DFT results

ordered In0.25Al0.75As in P-43m, Si-for-As substitution
functional: the study of a defect (r2SCAN, against HSE06's band edges, with one trapped carrier's self-interaction removed)
defect formation energy E_f (EF at midgap, most favorable chemical potentials): 0.93 eV

Ba6IrO2 in C2/m
functional: r²SCAN
modulus of elasticity in shear: 5 GPa
Young's modulus: 14 GPa

Ca16N8SeF7 in P-1
functional: HSE
average volume per atom: 16.4 Å^3/atom

Pd2Cu5 in C2/c, (11-3) surface
functional: r²SCAN
surface energy per unit area: 1.63 J/m2

(01-12)-oriented Ta2Be3 surface in P-3m1
functional: r²SCAN
surface energy per unit area: 2.73 J/m2

Nb2S in P4/nmm
functional: r²SCAN
weighted surface energy of the Wulff shape: 0.303 J/m2
fraction of the Wulff shape covered by the predominant {hkl} family: 84 %
flatness of the Wulff polyhedron: 11.80
elongation of the equilibrium crystal habit: 1
particle sphericity from the Wulff construction: 0.41

LiNi4Zn3 in Pmmm
functional: r²SCAN
enthalpy of formation: -0.17 eV atom⁻¹

(110)-oriented Cd3BeTe4 surface in I-42m
functional: band alignment in G0W0 (on r2SCAN's bands)
quasiparticle ionisation energy (IE) from G_0W_0: 6.33 eV
G0W0 electron affinity: 3.97 eV

Na3Sr2SbO6 in Fddd
functional: r²SCAN
modulus of elasticity in shear: 36 GPa
Young's modulus: 93 GPa

Sr2Ni in C2/m
functional: r²SCAN
remark: the magnetic order is undecided
net spin moment: 0.08 μB/atom

YInS3 in P21/m
functional: HSE06+D3
average volume per atom: 26.2 Å^3/atom

(310)-oriented Ta8W surface in I4/mmm
functional: GGA-PBEsol
surface energy per unit area: 2.91 J/m2

(10-1)-oriented Y3BiS6 surface in P21/m
functional: r²SCAN
IP: 5.68 eV

(30-31)-oriented ScWSi surface in P-62m
functional: r²SCAN
surface energy per unit area: 2.15 J/m2

HfSiP in P4/nmm
functional: r2SCAN+rVV10
theoretical density: 7.93 g/cm³
E_coh: 5.86 eV atom⁻¹
DOS at EF: 0.283 per eV per atom

Sc3Bi2Te in P63/mmc
functional: r²SCAN
weighted surface energy of the Wulff shape: 0.697 J/m2
fraction of the Wulff shape covered by the predominant {hkl} family: 52 %
flatness of the Wulff polyhedron: 1
elongation of the equilibrium crystal habit: 1.28
particle sphericity from the Wulff construction: 0.93
formation energy of a 5 nm nanoparticle: -0.863 eV atom⁻¹

(111)-oriented alpha-AgSbS2 surface in C2/c
functional: r2SCAN+rVV10
surface energy per unit area: 0.44 J/m2

Ca2MnSi2O7 in P-421m
functional: HSE
net spin moment: 0.00 μB/atom

Mg2HgSe3 in Cc
functional: G₀W₀@r2SCAN (with r2SCAN's spin-orbit coupling added)
minimum vertical band gap from one-shot GW with spin-orbit coupling: 2.60 eV
computed minimum direct gap minus fundamental gap from G0W0 with spin-orbit coupling: 0.00 eV

HfZr5N5 in C2/m
functional: r²SCAN
bulk modulus: 233 GPa

(110)-oriented chalcopyrite AgAlTe2 surface
functional: the study of adsorption in HSE06 (starting from r2SCAN's structures)
adsorption energy E_ads of CO calculated with the HSE06 hybrid functional: -0.41 eV

(11-23)-oriented Au6Zn8Sn surface in R-3
functional: r²SCAN
work function φ: 4.37 eV

BaSiO3 in P-1
functional: r²SCAN
modulus of elasticity in shear: 25 GPa
Young's modulus: 66 GPa

(116)-oriented Pt7SnSi2 surface in I4/mmm
functional: RPBE
ΔE_C (RPBE): 2.55 eV
ΔE_O (RPBE): 0.52 eV
RPBE adsorption energy difference E_ads(C) − E_ads(O): 2.03 eV

IrSn2 in Fm-3m
functional: r²SCAN
enthalpy of formation: -0.30 eV atom⁻¹

Li6AuTl in R-3m
functional: r2SCAN+rVV10
modulus of elasticity in shear: 10 GPa
Young's modulus: 28 GPa

CdAlSbS in R3m
functional: r2SCAN+rVV10, without spin-orbit coupling, averaged at 300 K, over all directions
average hole effective mass: 0.44 mₑ

Cs2MnF4 in I4/mmm
functional: r2SCAN+U
enthalpy of formation: -3.00 eV atom⁻¹

AgCd2AlTe4 in I-42m, Cu-for-Cd substitution
functional: the study of a defect (r2SCAN+rVV10, against HSE06's band edges, with one trapped carrier's self-interaction removed)
defect formation energy E_f (EF at midgap, most favorable chemical potentials): 0.06 eV

CsSbTeO6 in P312, neutral vacant O site
functional: HSE
net moment change per monovacancy (ΔM_vac): 0.00 μ_B

(121)-oriented Tb3Cu4Ge4 surface in Immm
functional: r²SCAN
work function φ: 3.93 eV

Sr3Bi2Se6 in R-3m
functional: HSE06+D3
computed energy gap: 1.15 eV